First-principles data

formula & system & method & remark & ΔE per added molecule (2.58 → 3.45 molecules/nm², ΔE < 0 favorable) [eV] & ΔE per added molecule (3.45 → 5.17 molecules/nm², ΔE < 0 favorable) [eV] \\
\hline
adsorbate-free anatase TiO$_{2}$(101) & ordered monolayer of the thiol C11H24OS (R-SH → RS* + H*, R = 11-hydroxyundecyl, H* on a surface anion) & optB88-vdW on rev-vdW-DF2 geometries & not checked against measurements; a small difference, which magnifies errors; at one density or more, protons moved, so the layer isn't quite the equation's product & -1.8 & -2.4 \\